First-principles data

With HSE06 on r²SCAN geometries, we obtain for an O atom (bonded to 1 In, 1 Ga and 2 Zn at 1.89 to 2.32 Å) in a-InGaZnO (In:Ga:Zn = 1:1:2) (defect-free, quenched sample 4) (remark: such values missed their lab check; a learned potential made the glass) a ¹⁷O quadrupole coupling C_Q (eQV_zz/h) of 2.88 MHz.
Calculations on an O atom (bonded to 1 In and 2 Ga; 3.75 Å from the defect) at an O vacancy holding two H (charge +2; as one H on metal and a hydroxyl; the missing O was bonded to 2 In and 1 Ga; nearest metals Ga at 1.9 Å, In at 2.3 Å, In at 2.3 Å, Ga at 3.6 Å and In at 3.7 Å) in amorphous In-Ga oxide (In:Ga = 1:1) with DFT (r2SCAN) (remark: such values missed their lab check; a learned potential made the glass) yield a ¹⁷O quadrupole coupling C_Q (eQV_zz/h) of 5.08 MHz and an electric-field-gradient (EFG) asymmetry η of 0.39.
With LAK on r²SCAN geometries, we obtain for an O atom (neighbours Ga at 1.83 Å (which has 4 O), Zn at 2.03 Å (4 O), In at 2.08 Å (4 O); 2.61 Å from the defect) at interstitial H (charge -1; as H on metal; nearest metals Zn at 1.7 Å, In at 2.1 Å, Zn at 2.9 Å, In at 2.9 Å and Ga at 3.3 Å) in low-density amorphous InGaZnO4 (4.75 g/cm³) (remark: such values missed their lab check; a learned potential made the glass; usually not the lowest form at this charge) a ¹⁷O quadrupole coupling C_Q (eQV_zz/h) of 4.97 MHz and an electric-field-gradient (EFG) asymmetry η of 0.39.
With DFT (r2SCAN), we obtain for an O atom (bonded to 1 Ga and 3 Zn at 1.83 to 2.14 Å) in a-InGaZnO (In:Ga:Zn = 5:1:6) (defect-free, quenched sample 1) (remark: such values missed their lab check; a learned potential made the glass) a ¹⁷O quadrupole coupling C_Q (eQV_zz/h) of -2.70 MHz and an electric-field-gradient (EFG) asymmetry η of 0.70.
With LAK on r²SCAN geometries, we obtain for an O atom (bonded to 3 Ga and 1 Zn; 2.61 Å from the defect) at an O vacancy (charge +2; the missing O was bonded to 2 Ga and 2 Zn; nearest metals Ga at 2.2 Å, Ga at 2.4 Å, Zn at 2.5 Å, Zn at 2.7 Å and Ga at 3.0 Å) in amorphous GaZnO_x (Ga/Zn = 5/1) (remark: such values missed their lab check; a learned potential made the glass; includes a lasting rearrangement of the glass; the sign means little, as η is near 1) a ¹⁷O quadrupole coupling C_Q (eQV_zz/h) of 4.34 MHz.
Calculations on an O atom (bonded to 4 In at 2.09 to 2.28 Å) in a-InGaZnO (In:Ga:Zn = 4:2:3) (defect-free, quenched sample 5) with LAK on r²SCAN geometries (remark: such values missed their lab check; a learned potential made the glass) yield a ¹⁷O quadrupole coupling C_Q (eQV_zz/h) of -2.42 MHz.
Calculations on an O atom (bonded to 3 Ga at 1.91 Å) in amorphous In-Ga-Zn oxide (In:Ga:Zn = 1:3:6) (defect-free, quenched sample 3) with DFT (r2SCAN) (remark: such values missed their lab check; a learned potential made the glass) yield a ¹⁷O quadrupole coupling C_Q (eQV_zz/h) of 5.56 MHz and an electric-field-gradient (EFG) asymmetry η of 0.82.
With HSE06 on r²SCAN geometries, we obtain for an O atom (bonded to 4 In; 3.69 Å from the defect) at interstitial H (charge +1; as a hydroxyl; nearest metals In at 2.5 Å, In at 2.5 Å, In at 2.7 Å, In at 2.8 Å and In at 2.9 Å) in In2O3 in the amorphous state (remark: such values missed their lab check; a learned potential made the glass) a ¹⁷O quadrupole coupling C_Q (eQV_zz/h) of 1.51 MHz.
With HSE06 on r²SCAN geometries, we obtain for an O atom (bonded to 2 Ga and 2 Zn at 1.87 to 2.15 Å) in amorphous Ga-Zn oxide (Ga:Zn = 2:1) (defect-free, quenched sample 1) (remark: such values missed their lab check; a learned potential made the glass) a ¹⁷O quadrupole coupling C_Q (eQV_zz/h) of 2.14 MHz.
With r²SCAN with semicore states, we obtain for an O atom (bonded to 1 In and 3 Zn at 1.93 to 2.13 Å) in amorphous InZnO_x (In/Zn = 1/1) (defect-free, quenched sample 2) (remark: such values missed their lab check; a learned potential made the glass) a ¹⁷O quadrupole coupling C_Q (eQV_zz/h) of -1.10 MHz.
With DFT (r2SCAN), we obtain for an O atom (bonded to 1 In, 1 Ga and 2 Zn; 3.27 Å from the defect) at an O vacancy (charge 0; the missing O was bonded to 1 In, 1 Ga and 1 Zn; nearest metals Ga at 1.5 Å, In at 1.9 Å, Zn at 2.5 Å, Ga at 3.4 Å and Zn at 3.5 Å) in amorphous In-Ga-Zn oxide (In:Ga:Zn = 2:1:1) (remark: such values missed their lab check; a learned potential made the glass) a ¹⁷O quadrupole coupling C_Q (eQV_zz/h) of 3.68 MHz and an electric-field-gradient (EFG) asymmetry η of 0.63.
Calculations on an O atom (bonded to 2 Ga and 1 Zn at 1.82 to 2.04 Å) in a-InGaZnO (In:Ga:Zn = 1:3:2) (defect-free, quenched sample 2) with HSE06 on r²SCAN geometries (remark: such values missed their lab check; a learned potential made the glass) yield a ¹⁷O quadrupole coupling C_Q (eQV_zz/h) of 6.15 MHz.
Calculations on an O atom (bonded to 3 In and 1 Ga; 3.15 Å from the defect) at interstitial H (charge -1; as a hydroxyl; nearest metals Ga at 2.3 Å, In at 2.7 Å, In at 2.7 Å, Zn at 3.1 Å and In at 3.2 Å) in amorphous In-Ga-Zn oxide (In:Ga:Zn = 3:1:2) with DFT (r2SCAN) (remark: such values missed their lab check; a learned potential made the glass; metals trap two of the electrons, and in HSE06 such forms are almost never as stable as charge +1; includes a lasting rearrangement of the glass) yield a ¹⁷O quadrupole coupling C_Q (eQV_zz/h) of 3.67 MHz and an electric-field-gradient (EFG) asymmetry η of 0.38.
Calculations on an O atom (bonded to 3 In and 1 Zn; 2.65 Å from the defect) at an O vacancy holding two H (charge 0; as two H on metals; the missing O was bonded to 3 In and 1 Ga; nearest metals Ga at 1.9 Å, In at 2.3 Å, In at 2.3 Å, In at 2.4 Å and In at 3.5 Å) in a-InGaZnO (In:Ga:Zn = 5:1:3) with DFT (r2SCAN) (remark: such values missed their lab check; a learned potential made the glass; the sign means little, as η is near 1) yield a ¹⁷O quadrupole coupling C_Q (eQV_zz/h) of 2.37 MHz and an electric-field-gradient (EFG) asymmetry η of 0.97.
With HSE06 on r²SCAN geometries, we obtain for an O atom (bonded to 4 In; 3.38 Å from the defect) at an O vacancy holding two H (charge +2; as one H on metal and a hydroxyl; the missing O was bonded to 2 In and 2 Ga; nearest metals Ga at 2.0 Å, In at 2.2 Å, Ga at 2.2 Å, In at 2.7 Å and Ga at 3.4 Å) in amorphous InGaO_x (In/Ga = 3/1) (remark: such values missed their lab check; a learned potential made the glass) a ¹⁷O quadrupole coupling C_Q (eQV_zz/h) of -1.83 MHz.
With DFT (r2SCAN), we obtain for an O atom (bonded to 1 In and 2 Ga; 2.54 Å from the defect) at interstitial H (charge -1; as H on metal; nearest metals Ga at 1.6 Å, In at 1.9 Å, Ga at 2.7 Å, Zn at 3.1 Å and Ga at 3.2 Å) in a-InGaZnO (In:Ga:Zn = 2:2:1) (remark: such values missed their lab check; a learned potential made the glass; usually not the lowest form at this charge) a ¹⁷O quadrupole coupling C_Q (eQV_zz/h) of 5.05 MHz and an electric-field-gradient (EFG) asymmetry η of 0.44.
Calculations on an O atom (bonded to 2 In and 2 Zn; 2.60 Å from the defect) at interstitial H (charge +1; as a hydroxyl; nearest metals In at 2.5 Å, Zn at 2.6 Å, In at 2.8 Å, In at 2.8 Å and Zn at 2.8 Å) in amorphous In-Ga-Zn oxide (In:Ga:Zn = 3:1:1) with HSE06 on r²SCAN geometries (remark: such values missed their lab check; a learned potential made the glass; includes a lasting rearrangement of the glass) yield a ¹⁷O quadrupole coupling C_Q (eQV_zz/h) of 2.31 MHz.
With HSE06 on r²SCAN geometries, we obtain for an O atom (bonded to 1 In and 2 Ga at 1.83 to 2.32 Å) in a-InGaZnO (In:Ga:Zn = 1:2:1) (defect-free, quenched sample 4) (remark: such values missed their lab check; a learned potential made the glass) a ¹⁷O quadrupole coupling C_Q (eQV_zz/h) of 6.58 MHz.
Calculations on an O atom (bonded to 1 Ga and 3 Zn; to 1 Ga and 2 Zn without the defect; 3.45 Å from the defect) at interstitial H (charge -1; as a hydroxyl; nearest metals In at 2.4 Å, Zn at 2.5 Å, In at 2.6 Å, Zn at 2.6 Å and Ga at 3.5 Å) in a-InGaZnO (In:Ga:Zn = 1:1:4) with DFT (r2SCAN) (remark: such values missed their lab check; a learned potential made the glass; it may ionize in a larger cell; metals trap two of the electrons, and in HSE06 such forms are almost never as stable as charge +1) yield a ¹⁷O quadrupole coupling C_Q (eQV_zz/h) of -2.44 MHz and an electric-field-gradient (EFG) asymmetry η of 0.67.
Calculations on an O atom (bonded to 1 In and 2 Ga; 2.76 Å from the defect) at an O vacancy holding one H (charge +1; as H on metal; the missing O was bonded to 1 In and 3 Ga; nearest metals Ga at 2.1 Å, Ga at 2.1 Å, In at 2.2 Å, Ga at 2.4 Å and Ga at 3.2 Å) in amorphous In-Ga oxide (In:Ga = 1:2) with LAK on r²SCAN geometries (remark: such values missed their lab check; a learned potential made the glass) yield a ¹⁷O quadrupole coupling C_Q (eQV_zz/h) of 4.86 MHz.
With LAK on r²SCAN geometries, we obtain for an O atom (bonded to 3 Ga and 1 Zn at 1.87 to 2.27 Å) in amorphous GaZnO_x (Ga/Zn = 1/1) (defect-free, quenched sample 1) (remark: such values missed their lab check; a learned potential made the glass) a ¹⁷O quadrupole coupling C_Q (eQV_zz/h) of -1.44 MHz.
With HSE06 on r²SCAN geometries, we obtain for an O atom (bonded to 2 Ga and 1 Zn at 1.83 to 2.24 Å) in a-InGaZnO (In:Ga:Zn = 2:3:1) (defect-free, quenched sample 2) (remark: such values missed their lab check; a learned potential made the glass) a ¹⁷O quadrupole coupling C_Q (eQV_zz/h) of 5.18 MHz.
With DFT (r2SCAN), we obtain for an O atom (bonded to 1 In, 1 Ga and 1 Zn; 3.34 Å from the defect) at interstitial H (charge -1; as a hydroxyl; nearest metals Ga at 2.3 Å, In at 2.4 Å, Zn at 2.7 Å, In at 2.7 Å and Zn at 2.8 Å) in amorphous In-Ga-Zn oxide (In:Ga:Zn = 2:1:2) (remark: such values missed their lab check; a learned potential made the glass; it may ionize in a larger cell; metals trap two of the electrons, and in HSE06 such forms are almost never as stable as charge +1) a ¹⁷O quadrupole coupling C_Q (eQV_zz/h) of -5.58 MHz and an electric-field-gradient (EFG) asymmetry η of 0.83.
Calculations on an O atom (bonded to 4 In at 2.12 to 2.36 Å) in amorphous In-Zn oxide (In:Zn = 5:1) (defect-free, quenched sample 1) with HSE06 on r²SCAN geometries (remark: such values missed their lab check; a learned potential made the glass) yield a ¹⁷O quadrupole coupling C_Q (eQV_zz/h) of 3.05 MHz.